First-principles data

Formula  Space group  System  Method  Remark  Formation energy E_f [eV]
monoclinic In₅N₂P₃  Cm  neutral P vacancy (V_{P}) (site 3 of 3), 30-atom cell, from the pure elements  HSE06  doubtful: it includes the strain energy of another functional's geometry  2.22